Q: What does r2SCAN meta-GGA give for NbPd₄Al₅ (P4/mmm, tetragonal)?
A: The electrons per atom (filled shells, Nb 4d) is 4.4, the band centre from the Fermi level (filled shells, Nb 4d) is -2.26 eV, the electrons per atom (filled shells, Pd 4d) is 9.4, the band centre from the Fermi level (filled shells, Pd 4d) is -4.23 eV, the electrons per atom (filled shells, Al 3p) is 2.2 and the band centre from the Fermi level (filled shells, Al 3p) is -4.18 eV.

Task: estimate the r2SCAN meta-GGA result for MgPd₂Cu₂ (C2/m, monoclinic).
Answer: resistivity times mean free path along worst axis 10.3 ×10⁻¹⁶ Ω m²

Task: estimate the r2SCAN meta-GGA result for Ir₃InB (R-3m, rhombohedral).
Answer: volume 14.4 Å³/atom

Q: What does r2SCAN meta-GGA give for SrCa₂RhO₅ (Immm, orthorhombic)?
A: The formation energy is -2.44 eV/atom.

Q: What does r2SCAN+rVV10 give for C₂₆H₂₀N₄O₁₈Tb₂ (P-1, triclinic)?
A: The elastic constant (C24) is 6.2 GPa, the elastic constant (C25) is 0.1 GPa, the elastic constant (C26) is -10.5 GPa, the elastic constant (C34) is 1.2 GPa, the elastic constant (C35) is -5.6 GPa and the elastic constant (C36) is -1.1 GPa.

Task: estimate the r2SCAN meta-GGA result for MgNi₃Ga₂ (P6₃/mmc, hexagonal).
Answer: states at the Fermi level 0.34 per eV per atom

Task: estimate the HSE06 hybrid DFT result for La₂N (R-3m, rhombohedral).
Answer: computed band gap 0.00 eV

Q: What does r2SCAN meta-GGA give for BaCa₄Ag₅ (P4/mmm, tetragonal)?
A: The formation energy is -0.26 eV/atom.